{"formula": "non-defect O atom near the interface of a-InGaZn₄O₇ with an a-HfO₂ overlayer", "case": "5.4 Å into the amorphous HfO2 from interface 1, total charge +1, reaction: O-H → H on another O, sought towards the channel's middle", "xc": "HISS", "remark": "one path at one site in one model; the start is hardly a minimum; not checked against measurements", "ΔE‡ (forward) [eV]": 0.05, "reaction energy, ΔE [eV]": -0.78}
{"formula": "oxygen vacancy (V_O) close to the interface between amorphous Al₂O₃ and amorphous InGa₃Zn₂O₈", "case": "0.3 Å into the amorphous InGa3Zn2O8 from interface 1, total charge +1, reaction: H in the O vacancy → the vacancy + H on a nearby anion", "xc": "HISS", "remark": "one path at one site in one model; not checked against measurements", "ΔE‡ (forward) [eV]": 1.98, "reverse energy barrier [eV]": 2.10, "reaction energy, ΔE [eV]": -0.12}
{"formula": "a Si dangling bond (backed by two Ge and one O) near the interface of HfO2/SiO2 on Si0.75Ge0.25(001) strained to Si", "case": "0.4 Å into the Si0.75Ge0.25 from interface 4, the lower (001) face of Si0.75Ge0.25 against SiO2, total charge 0, reaction: among the atoms of Si-Cl + H2O, a step that breaks Si-Cl and forms Si-O, Hf-Cl and Cl-H", "xc": "HISS", "remark": "one path at one site in one model; a more direct path may be much lower; the reactants have a lower arrangement; not checked against measurements", "ΔE‡ (forward) [eV]": 0.47}
{"formula": "regular zinc-oxygen bond near the interface of amorphous SiO₂ on amorphous InGaZnO₄", "case": "0.6 Å into the amorphous SiO2 from interface 1, total charge 0, reaction: Zn-O + HCl → Zn-Cl + H-O", "xc": "r2SCAN meta-GGA", "remark": "one path at one site in one model; not checked against measurements", "ΔE‡ (forward) [eV]": 2.57, "reverse energy barrier [eV]": 0.36, "reaction energy, ΔE [eV]": 2.21}
{"formula": "N dangling bond (backed by two Si) near the interface of Si₃N₄ on the polar faces of GaN", "case": "4.8 Å into the amorphous Si3N4 from interface 2, the N face, (000-1), of GaN against Si3N4, total charge 0, reaction: N• + H2 → N-H + H", "xc": "r²SCAN+rVV10", "remark": "one path at one site in one model; not checked against measurements", "ΔE‡ (forward) [eV]": 0.06, "reverse energy barrier [eV]": 0.48, "reaction energy, ΔE [eV]": -0.42}
{"formula": "O vacancy near the a-Al₂O₃/c-In₂O₃(001) (bixbyite) interface", "case": "4.7 Å into the bixbyite In2O3 from interface 1, total charge +2, reaction: H in the O vacancy + H on a nearby anion → the vacancy + H2", "xc": "r2SCAN meta-GGA", "remark": "one path at one site in one model; the H2 is bound to the site; not checked against measurements", "ΔE‡ (forward) [eV]": 0.85}
{"formula": "two-Si-backed N dangling-bond trap near the Si₃N₄-on-Si(001) interface", "case": "0.1 Å into the Si from interface 2, total charge 0, reaction: N• + H2 → N-H + H", "xc": "r2SCAN meta-GGA", "remark": "one path at one site in one model; the released atom ends up bonded, not free; not checked against measurements", "ΔE‡ (forward) [eV]": 0.03}
{"formula": "non-defect O atom near the interface of a-In₃GaZn₂O₈ with an a-Al₂O₃ overlayer", "case": "2.3 Å into the amorphous In3GaZn2O8 from interface 1, total charge +1, reaction: O-H → H on another O, sought towards the channel's middle", "xc": "HISS", "remark": "one path at one site in one model; an end point may not be fully relaxed; the reactants have a lower arrangement; not checked against measurements", "ΔE‡ (forward) [eV]": 0.21, "reaction energy, ΔE [eV]": -0.73}
{"formula": "a regular O atom near the interface of amorphous Al2O3 on amorphous InGaZn4O7", "case": "2.1 Å into the amorphous Al2O3 from interface 2, total charge +1, reaction: O-H → H on another O, sought towards the channel's middle", "xc": "HISS", "remark": "one path at one site in one model; not checked against measurements", "ΔE‡ (forward) [eV]": 0.23}
{"formula": "a regular O atom near the interface of HfO2/SiO2 on Si(001)", "case": "1.3 Å into the amorphous SiO2 from interface 1, the upper (001) face of Si against SiO2, total charge +1, reaction: H in a bond of the channel → H on the interface's O", "xc": "HISS", "remark": "one path at one site in one model; the reactants have a lower arrangement; not checked against measurements", "ΔE‡ (forward) [eV]": 1.90, "reaction energy, ΔE [eV]": 0.30}
{"formula": "a regular Ge-Ge bond near the interface of GeO2 on Ge(001)", "case": "1.1 Å into the Ge from interface 1, total charge +1, reaction: Ge-H-Ge → Ge-Ge + H on a nearby anion", "xc": "HSE06 hybrid DFT", "remark": "one path at one site in one model; more than one step, with one saddle converged; not checked against measurements", "ΔE‡ (forward) [eV]": 1.07}
{"formula": "near-interface Si dangling bond backed by three C, Al₂O₃ on 4H-SiC(0001)", "case": "0.8 Å into the 4H-SiC from interface 1, the Si face, (0001), of 4H-SiC against Al2O3, total charge +1, reaction: Si-H + H in a bond of the channel → bare Si + H2", "xc": "HSE06 hybrid DFT", "remark": "one path at one site in one model; an end point may not be fully relaxed; more than one step, with one saddle converged; this method missed its lab check", "ΔE‡ (forward) [eV]": 0.07}
{"formula": "a Si dangling bond (backed by two Si and one O) near the interface of SiO2 on Si0.75Ge0.25(001) strained to Si", "case": "0.7 Å into the Si0.75Ge0.25 from interface 2, total charge 0, reaction: Si• + HF → Si-F + H", "xc": "LC-ωPBE", "remark": "one path at one site in one model; the released atom ends up bonded, not free; not checked against measurements", "ΔE‡ (forward) [eV]": 1.20, "reverse energy barrier [eV]": 1.89, "reaction energy, ΔE [eV]": -0.69}
{"formula": "oxygen vacancy (V_O) close to the interface between amorphous HfO₂ and amorphous In₃GaZn₂O₈", "case": "6.4 Å into the amorphous In3GaZn2O8 from interface 1, total charge +1, reaction: H in the O vacancy → the vacancy + H on a nearby anion", "xc": "HSE06 hybrid DFT", "remark": "one path at one site in one model; not checked against measurements", "ΔE‡ (forward) [eV]": 1.27, "reverse energy barrier [eV]": 0.68, "reaction energy, ΔE [eV]": 0.60}
{"formula": "Si dangling bond with mixed back-bonding (two C, one N) near nitrided-SiO₂-covered 4H-SiC(11-20)", "case": "0.6 Å into the 4H-SiC from interface 2, total charge 0, reaction: Si-H → H in one of that atom's back bonds", "xc": "HISS", "remark": "one path at one site in one model; the same calculation in HSE06 missed its lab check", "ΔE‡ (forward) [eV]": 3.42, "reverse energy barrier [eV]": 0.54, "reaction energy, ΔE [eV]": 2.88}
{"formula": "an O vacancy near the interface of Hf0.5Zr0.5O2/SiO2 on Si(001)", "case": "0.1 Å into the amorphous SiO2 from interface 2, the first interface of SiO2 with Hf0.5Zr0.5O2, total charge 0, reaction: the O vacancy + H2 → 2 H on its cations", "xc": "HISS", "remark": "one path at one site in one model; not checked against measurements", "ΔE‡ (forward) [eV]": 0.51, "reverse energy barrier [eV]": 2.82, "reaction energy, ΔE [eV]": -2.31}
{"formula": "oxygen vacancy (V_O) close to the interface between amorphous Al₂O₃ and amorphous InGaZnO₄", "case": "1.4 Å into the amorphous Al2O3 from interface 2, total charge +1, reaction: H in the O vacancy → the vacancy + H on a nearby anion", "xc": "HSE06 hybrid DFT", "remark": "one path at one site in one model; may include a change elsewhere in the stack; more than one step, with one saddle converged; not checked against measurements", "ΔE‡ (forward) [eV]": 2.30}
{"formula": "an N dangling bond (backed by two Si and one Al) near the interface of Si3N4 on the polar faces of Al0.25Ga0.75N", "case": "1.2 Å into the amorphous Si3N4 from interface 1, the metal face, (0001), of Al0.25Ga0.75N against Si3N4, total charge 0, reaction: N-H + H′2 → N-H′ + HH′", "xc": "HSE06 hybrid DFT", "remark": "one path at one site in one model; an end point may not be fully relaxed; more than one step, with one saddle converged; not checked against measurements", "ΔE‡ (forward) [eV]": 1.25}
{"formula": "O vacancy near the interface of SiO₂ on Si₀.₅Ge₀.₅(001) strained to Si", "case": "0.9 Å into the Si0.5Ge0.5 from interface 1, total charge 0, reaction: Si-Si + H2 → Si-H + H-Si", "xc": "r2SCAN meta-GGA", "remark": "one path at one site in one model; the reactants have a lower arrangement; not checked against measurements", "ΔE‡ (forward) [eV]": 1.40, "reaction energy, ΔE [eV]": -0.65}
{"formula": "O vacancy near the interface of m-HfO₂(001) on a-SiO₂", "case": "2.5 Å into the monoclinic HfO2 from interface 1, total charge +1, reaction: H in the O vacancy → the vacancy + H on a nearby anion", "xc": "HSE06 hybrid DFT", "remark": "one path at one site in one model; not checked against measurements", "ΔE‡ (forward) [eV]": 3.04, "reverse energy barrier [eV]": 0.86, "reaction energy, ΔE [eV]": 2.18}
{"formula": "regular aluminum-oxygen bond near the interface of amorphous ZrO₂ on amorphous Al₂O₃", "case": "1.0 Å into the amorphous Al2O3 from interface 1, total charge 0, reaction: among the atoms of Al-O + HF, a step that breaks Zr-F, Zr-F, O-Al, O-H and Al-O and forms O-H, Al-F and Al-F", "xc": "RPBE", "remark": "one path at one site in one model; a more direct path may be much lower; an end point may not be fully relaxed; not checked against measurements", "ΔE‡ (forward) [eV]": 1.54, "reverse energy barrier [eV]": 1.59}
{"formula": "vacant O site near the junction of HfO₂ with the (001) surface of Si", "case": "0.3 Å into the amorphous HfO2 from interface 1, the upper (001) face of Si against HfO2, total charge 0, reaction: among the atoms of the O vacancy + H2, a step that breaks Si-H, Si-H and O-Hf and forms Si-H and Si-H", "xc": "r²SCAN+rVV10", "remark": "one path at one site in one model; a more direct path may be much lower; not checked against measurements", "ΔE‡ (forward) [eV]": 1.11, "reverse energy barrier [eV]": 0.80}
{"formula": "interface-adjacent O vacancy for o-Hf₀.₅Zr₀.₅O₂(100) on a-SiO₂", "case": "0.3 Å into the orthorhombic Hf0.5Zr0.5O2 from interface 1, total charge +2, reaction: H in the O vacancy + H on a nearby anion → the vacancy + H2", "xc": "HSE06 hybrid DFT", "remark": "one path at one site in one model; an end point may not be fully relaxed; more than one step, with one saddle converged; not checked against measurements", "ΔE‡ (forward) [eV]": 0.23}
{"formula": "a Si dangling bond (backed by two Si and one O) near the interface of Al2O3 on Si(001)", "case": "0.6 Å into the Si from interface 1, the upper (001) face of Si against Al2O3, total charge 0, reaction: Si-H + H′2 → Si-H′ + HH′", "xc": "RPBE", "remark": "one path at one site in one model; the same calculation in HSE06 missed its lab check", "ΔE‡ (forward) [eV]": 1.96, "reverse energy barrier [eV]": 1.96, "reaction energy, ΔE [eV]": 0.00}